Simulation summary

RPBE on r2SCAN geometries gives the recoil ejection of F from the surface of initially adsorbate-free Al(110) slab with F added at an areal density of 4.4 nm⁻² (primary knock-on atom F in the topmost position, 1 F–Al bond to the slab, directed along the normal toward vacuum, 0.90 nm² cell, 0 K) (remark: the same calculation in r2SCAN missed its lab check on differences between elements' cohesive energies) a vertical dissociation energy for removing a neutral fluorine atom at fixed geometry of 6.77 eV. r2SCAN+rVV10 on r2SCAN geometries gives the recoil ejection of V from the surface of pristine VN(100) (V bonded to 5 N atoms of the slab and 0.33 Å lower than the highest atom, initial velocity along the outward normal, 0.67 nm² supercell, T = 0 K) (remark: not checked against measurements; r2SCAN probably overstates the slab's magnetism; the free atom's calculated spin isn't the real one's) a vertical dissociation energy for removing a neutral vanadium atom at fixed geometry of 8.34 eV. r2SCAN+rVV10 on r2SCAN geometries gives the recoil ejection of HfF from the surface of reconstructed bare m-HfO2 (001), with O swapped for 2 F at 0.9 nm⁻² (whole-group outward normal kick of HfF (shared ligands counted), surface bonds 6 Hf-O + 1 F-Hf, Hf depth 1.42 Å below the highest atom, 1.06 nm² cell at 0 K) (remark: not checked against measurements) an unrelaxed binding energy of HfF (cost of removal as a neutral unit, all atoms fixed) of 23.51 eV. RPBE on r2SCAN geometries gives the recoil ejection of TiF from the surface of initially adsorbate-free TiN(100) slab with F added at an areal density of 2.8 nm⁻² (TiF with 5 Ti-N bonds to the surface given a translational kick straight out along the normal, its Ti starting 1.82 Å under the highest atom, in a 0.71 nm² cell at 0 K) (remark: not checked against measurements) an unrelaxed binding energy of TiF (cost of removal as a neutral unit, all atoms fixed) of 7.47 eV. RPBE on r2SCAN geometries gives the recoil ejection of F from the surface of clean MgO(100) after replacing O with 2 F at 2.8 nm⁻² (F bonded to 4 Mg atoms of the slab and 2.01 Å lower than the highest atom, initial velocity along the outward normal, 1.41 nm² supercell, T = 0 K) (remark: not checked against measurements) a vertical dissociation energy for removing a neutral fluorine atom at fixed geometry of 6.98 eV. PBEsol on r2SCAN geometries gives the recoil ejection of Ag from the surface of pristine silver (100) surface (Ag at the very top of the surface launched straight out along the normal, 8×Ag-Ag bonds, A = 1.33 nm², T = 0 K) (remark: the same calculation in r2SCAN missed its lab check on differences between elements' cohesive energies) a vertical dissociation energy for removing a neutral silver atom at fixed geometry of 3.68 eV. r2SCAN+rVV10 on r2SCAN geometries predicts that the recoil ejection of H2O from the surface of hydroxylated monoclinic ZrO2(-111), with 2.3 terminal OH, 2.3 bridging OH and 2.3 H2O per nm² (kick along the outward normal to the group H2O as a whole, which has 1 O-Zr bond to the surface and whose O lies 0.23 Å below the highest atom, 1.33 nm² cell at 0 K) (remark: not checked against measurements) has an unrelaxed binding energy of H2O (cost of removal as a neutral unit, all atoms fixed) of 1.71 eV. DFT-r2SCAN predicts that the recoil ejection of GeBr2 from the surface of initially clean Ge(100)-p(2×2) (asymmetric dimers) with 12.5 Br/nm² added (GeBr2 with 2 Ge-Ge bonds to the surface given a translational kick straight out along the normal, its Ge starting 1.57 Å under the highest atom, in a 1.28 nm² cell at 0 K) (remark: this method missed its lab check on differences between elements' cohesive energies) has an unrelaxed binding energy of GeBr2 (cost of removal as a neutral unit, all atoms fixed) of 2.14 eV.